According to DFT-r2SCAN, LaMnSiB3 (I4/mmm) has a bulk modulus of 120 GPa.

According to DFT-r2SCAN, Li5Sc6Cu6BeGa4Al (P1) has a net moment of 0.00 μB/atom.

According to r2SCAN+U+rVV10, FeO(OH) (R3m) has an energy of formation of -1.44 eV/atom. When Fe2O3(H2O) (phase not stated) is measured, the formation enthalpy is -1118.8 kJ/mol, or -1.4494 eV/atom (298 K).

According to r2SCAN+rVV10, ZrTiWS7 (Pm) has a volume of 19.9 Å³/atom.

According to DFT-r2SCAN, Ga2AlB3 (P-1) has an energy of formation of 0.06 eV/atom.

According to r2SCAN+U, Fe3Cr2O6 (P-1) has a largest atomic moment of 3.38 μB, a magnetisation of 0.00 T and a lead of parallel spins over the best other order of -16 meV per magnetic atom.

At the r2SCAN+U level, Cu2Au2O5 (I41/a) shows a largest atomic moment of 0.64 μB, a magnetisation of 0.22 T and a lead of parallel spins over the best other order of 2.5 meV per magnetic atom.

At the DFT-r2SCAN level, FeCo2Pd2 (I4/mmm) shows a shear modulus of 82 GPa and a Young's modulus of 215 GPa.